Computed values

ordered Al₀.₇₅In₀.₂₅N [P4̄3m]
functional: PBE
remark: doubtful: it includes the strain energy of another functional's geometry
mixing enthalpy with respect to F4̄3m InN and F4̄3m AlN: 60.14 meV/atom